Simulation summary

## V_N–2H complex near the Si3N4/Si(001) interface, in the amorphous Si3N4, 0.3 Å away from interface 1
HSE results
remark: one site in one model; the passivant doesn't stay bonded at the defect; this method missed its lab check
isotropic Si-29 hyperfine coupling constant of the atom with the largest spin density, charge state 0: -319.6 MHz

## vacant Ge site near the interface between a SiO2 layer and the underlying Si0.75Ge0.25(110) held at the in-plane lattice constant of Si, interface 1, 2.8 Å into Si0.75Ge0.25, 4×Si coordination
HSE results
remark: one site in one model; this method missed its lab check
isotropic Si-29 hyperfine coupling constant of the atom with the largest spin density, charge state +1: -266.8 MHz